Simulation summary

InS, sheet
functional: PBE+D3(BJ)
mean in-plane Young's modulus of the sheet: 54.62 N/m